ωB97X-D3(BJ) run on reactant-side complex (gas-phase protolysis, Nb(OH)3F2 + H2O → Nb(OH)4F + HF), singlet finished: H-F distance (bond that the reaction forms) = 2.20 Å, H-F Mayer bond order (bond that the reaction forms) = 0.00
ωB97X-D3(BJ) run on the reactant complex of the gas-phase addition WOF4 + HF → W(OH)F5, singlet finished: H-F distance (bond that the reaction breaks) = 0.94 Å, H-F Mayer bond order (bond that the reaction breaks) = 0.92, W-F distance (bond that the reaction forms) = 2.50 Å, W-F Mayer bond order (bond that the reaction forms) = 0.16, H-O distance (bond that the reaction forms) = 4.53 Å, H-O Mayer bond order (bond that the reaction forms) = 0.00
ωB97X-D3(BJ) run on the transition state of the gas-phase protolysis HfF4 + PH3 → Hf(PH2)F3 + HF, singlet path finished: H-F distance (forming bond) = 1.09 Å, H-F Mayer bond order (forming bond) = 0.55